Computed values

Compound; Symmetry; System; Functional; Remark; Result
Bi3SbS8; Cm; -; rev-vdW-DF2; -; conduction-band effective mass 0.38 m_e
tetragonal Cs2IrClBr5; #107; (100) surface plane, slab thickness = 3.7 Å; BEEF-vdW; -; "N(E) within ~0.2 eV of E_F 0.917 states/eV per atom; DOS spin polarization near E_F -87.93 %; largest on-site spin moment 0.595 μ_B"
rhombohedral SnGe4SSe4; #160; -; HISS; -; calculated energy gap 0.69 eV
ErPdGa; Pnma; -; WC; -; magnetic moment per atom 0.83 Bohr magnetons per atom
tetragonal BaIr2B2; #139; neutral C interstitial defect, simulation box of 25 atoms; DFT-PBEsol; -; greatest distance moved by any host atom 0.517 angstrom
rhombohedral Ta2Co3Ru; #166; -; vdW-DF-C09; -; "N(E) within ~0.4 eV of E_F 1.389 states/eV per atom; largest on-site spin moment 0.007 μ_B"
trigonal RaCa2Sb2; #164; substitutional S on the Sb site, site fraction 1/12; DFT-PBEsol; doubtful; "net spin magnetic moment per cell 0.319 μ_B; largest on-site spin moment 0.010 μ_B"
orthorhombic IrPTe; #61; substitutional N on the P site, site fraction 1/8; r²SCAN+rVV10; -; substitution energy 3.51 eV